DFT results

With HSE06 ΔSCF on r²SCAN+rVV10 geometries, we obtain for a Si atom (in a molecule with no bond to the surface; bonded to 4 O) of intact adsorbed Si(OEt)4 on (0001) face of beta-Si3N4 bearing 6.0 NH2 and 6.0 NH species per square nanometre (surface coverage 0.67 nm⁻²) (remark: not checked against measurements) a core-level Si 2p3/2 binding-energy shift (relative to Si bonded to 4 O in gaseous Si(OEt)4) of -0.61 eV.
Calculations on a Si atom (bonded to N and 3 C) of intact adsorbed SiMe3(NH2) on bare Cu(111) (coverage 1.14 per nm²) with r²SCAN ΔSCF on r²SCAN+rVV10 geometries (remark: not checked against measurements; the hole is probably overscreened in this small cell) yield a core-level Si 2p3/2 binding-energy shift (relative to Si bonded to N and 3 C in gaseous SiMe3(NH2), after adding the adsorbate-free surface's work function) of -0.01 eV and a final-state (screening) part of the Si 2p3/2 shift (relative to Si bonded to N and 3 C in gaseous SiMe3(NH2), after adding the adsorbate-free surface's work function) of -1.72 eV.
With PBEsol ΔSCF on r²SCAN+rVV10 geometries, we obtain for a Si atom (in C4H13N2O3Si; bonded to H and 2 N, and to O of the surface) of the adsorbed product of the step O-SiH(NMe2)2* + O3 → O-SiH(NMe2)(NMeCH2-OOOH)* (earlier: SiH(NMe2)3 binds at O-H and loses NMe2 as HNMe2) on (101) surface of α-cristobalite SiO2 with a single-silanol density of 4.9 nm⁻² (surface coverage 0.61 nm⁻²) (remark: not checked against measurements; the product may have lower forms) a core-level Si 2p3/2 binding-energy shift (relative to Si bonded to H and 3 N in gaseous SiH(NMe2)3) of 1.24 eV.
Calculations on a Si atom (in C4H13N2Si; bonded to H and 2 N, and to O of the surface) of the adsorbed product of the step O-H* + SiH(NMe2)3 → O-SiH(NMe2)2* + HNMe2 on hydroxylated monoclinic ZrO2(-111), with 4.5 bridging OH per nm² (coverage 0.75 per nm²) with HSE06 ΔSCF on r²SCAN+rVV10 geometries (remark: not checked against measurements; the product may have lower forms) yield a core-level Si 2p3/2 binding-energy shift (relative to Si bonded to H and 3 N in gaseous SiH(NMe2)3) of -0.12 eV.
With PBEsol ΔSCF on r²SCAN+rVV10 geometries, we obtain for a Si atom (bonded to 3 C and N) of intact adsorbed SiMe3(NMe2) on bare Si(111), with adatoms and rest atoms (2×2) (coverage 0.65 per nm²) (remark: not checked against measurements; the real surface's full reconstruction is left out) a core-level Si 2p3/2 binding-energy shift (relative to Si bonded to N and 3 C in gaseous SiMe3(NMe2)) of 0.90 eV.
With HSE06 ΔSCF on r²SCAN+rVV10 geometries, we obtain for a Si atom (bonded to 2 H and 2 N) of intact adsorbed SiH2(NMe2)2 on OH-terminated amorphous HfO2 (6.7 OH nm⁻²) (surface coverage 0.84 nm⁻²) (remark: not checked against measurements; one small patch, and a learned potential made the glass) a core-level Si 2p3/2 binding-energy shift (relative to Si bonded to 2 H and 2 N in gaseous SiH2(NMe2)2) of -0.45 eV.